We ran r2SCAN+D4 on Sb2SSe2 in C2/m, No. 12 and found that its E_onset (α = 10 μm⁻¹) is 1.261 eV, its 589 nm reflectivity is 54.68 %, its index of refraction n for 589 nm light is 5.216, its optical constant k at λ = 589 nm is 2.720, its index of refraction n for 193 nm light is 0.990 and its optical constant k at λ = 193 nm is 1.603.

When O substituting for F (next to 1 Au) in CuAuF5 in C2/c (1 in 20) is calculated with HSE06+D3(BJ), the computed max. energy gap near EF is 2.517 eV, the computed HOMO-LUMO energy gap ΔEHL is 2.517 eV, the total magnetization of the cell is 5 μ_B and the maximum site-projected spin moment is 0.870 μ_B.

When Nb substituting for Re in a sheet of ZrReS4 (1 in 6) is calculated with PBEsol, the CBM depth below vacuum is 5.66 eV.

When Ni8PtSi3 in P1, No. 1 (far pair) is calculated with HSE06 (remark: doubtful: it includes the strain energy of another functional's geometry), the E(pair) − E(isolated defects) is -0.406 eV.

We ran r2SCAN on the (100) surface of Rh7In3 in C2/m (13.7 Å film) and found that its surface energy is 1.59 J/m^2.

We ran PBEsol on As substituting for Ge (next to 6 Os and 3 Sc) in ScOsGe in P-62m (1 in 9) and found that its ΔE_sub is 0.12 eV.

When the (100) surface of YFeGe in I4/mmm (4.0 Å film) is calculated with PBEsol+SOC, the N(E) within ~0.2 eV of EF is 1.130 states/eV per atom, the maximum site-projected spin moment is 2.045 μ_B and the maximum absolute local orbital moment is 0.064 μ_B.

When the (101) surface of Y5Zn in P4/mmm (10.2 Å film) is calculated with PBEsol, the surface energy is 1.25 J/m^2.

We ran HSE06 on the (001) surface of Hf2TiN2 in C2/m (22.5 Å film) (remark: doubtful: it includes the strain energy of another functional's geometry) and found that its surface energy is 2.47 J/m^2.

When Fe_Ca (site 1 of 2) in Ca3V2O8 in C2/m, No. 12 (1 in 12) is calculated with r2SCAN, the total magnetization of the cell is 4 μ_B and the maximum site-projected spin moment is 3.578 μ_B.

When Ge_As (site 3 of 3) in In8P4As3Sb in P3m1, No. 156 (1 in 9) is calculated with LDA (remark: doubtful: it includes the strain energy of another functional's geometry), the ΔE_sub is 1.02 eV.

When a (001) slab of Pt4AuSn in P21/m, No. 11 (6.9 Å film) is calculated with PBEsol, the WF is 5.21 eV.

When Te substituting for Cd in CdO in Fm-3m (25% Te) is calculated with r2SCAN+rVV10, the N(E) within ~0.4 eV of EF is 0.302 states/eV per atom.

We ran MVS on a (110) slab of Co2GaAl in Fm-3m, No. 225 (4.0 Å film) (remark: doubtful) and found that its WF is 4.64 eV.

When Ge_Se in zinc-blende BeSe in F-43m, No. 216 (1 in 27) is calculated with BEEF-vdW (remark: doubtful), the ΔE_sub is 4.36 eV.

When a (110) slab of PtNi2CuAl4 in P4mm, No. 99 (8.2 Å film) is calculated with SG4, the WF is 4.70 eV.